Computed values

HSE06 hybrid DFT run on MAX-phase Mo2GaC, Br at the C position, substituted fraction x = 1/8 finished: DOS within ~0.4 eV of EF = 0.371 states/eV per atom
MS-B86bl run on ZrTiAg [P4/nmm] finished: V/N = 19.1 Å3/atom